DFT results

| crystal | case | functional | remark | result |
|---|---|---|---|---|
| gaseous SiF2ClI | name: chlorodifluoroiodosilane | ωB97M-V//ωB97X-D3(BJ) | - | I 5p contribution to the hole orbital after ionisation without geometry relaxation 91 %; Cl 3p contribution to the hole orbital after ionisation without geometry relaxation 6 %; root-mean-square radius of the orbital emptied on vertical ionisation 1.7 Å |
| gaseous WO2I2 | name: diiododioxotungsten | ωB97M-V//ωB97X-D3(BJ) | - | I 5p contribution to the hole orbital after ionisation without geometry relaxation 95 %; O 2p contribution to the hole orbital after ionisation without geometry relaxation 4 %; root-mean-square radius of the orbital emptied on vertical ionisation 2.6 Å |
| gaseous AsO2I | name: iododioxoarsenic | ωB97M-V//ωB97X-D3(BJ) | - | I 5p contribution to the hole orbital after ionisation without geometry relaxation 91 %; O 2p contribution to the hole orbital after ionisation without geometry relaxation 8 %; root-mean-square radius of the orbital emptied on vertical ionisation 1.6 Å |
| gaseous CrI3 | name: chromium triiodide | ωB97M-V//ωB97X-D3(BJ) | spin-contaminated | I 5p contribution to the hole orbital after ionisation without geometry relaxation 100 %; root-mean-square radius of the orbital emptied on vertical ionisation 2.8 Å |
| gaseous CF2ClI | name: chlorodifluoroiodomethane | ωB97M-V//ωB97X-D3(BJ) | - | I 5p contribution to the hole orbital after ionisation without geometry relaxation 91 %; Cl 3p contribution to the hole orbital after ionisation without geometry relaxation 8 %; root-mean-square radius of the orbital emptied on vertical ionisation 1.7 Å |
| gaseous BHI2 | name: diiodoborane | ωB97M-V//ωB97X-D3(BJ) | - | I 5p contribution to the hole orbital after ionisation without geometry relaxation 99 %; root-mean-square radius of the orbital emptied on vertical ionisation 2.2 Å |
| gaseous RuI2(CO)4 | name: tetracarbonyldiiodoruthenium | ωB97M-V//ωB97X-D3(BJ) | - | I 5p contribution to the hole orbital after ionisation without geometry relaxation 96 %; root-mean-square radius of the orbital emptied on vertical ionisation 2.1 Å |
| gaseous SnFI3 | name: fluorotriiodotin | ωB97M-V//ωB97X-D3(BJ) | - | I 5p contribution to the hole orbital after ionisation without geometry relaxation 99 %; root-mean-square radius of the orbital emptied on vertical ionisation 2.1 Å |
| gaseous SnI2 | name: tin diiodide | ωB97M-V//ωB97X-D3(BJ) | - | I 5p contribution to the hole orbital after ionisation without geometry relaxation 62 %; Sn 5s contribution to the hole orbital after ionisation without geometry relaxation 18 %; Sn 5p contribution to the hole orbital after ionisation without geometry relaxation 18 %; root-mean-square radius of the orbital emptied on vertical ionisation 2.5 Å |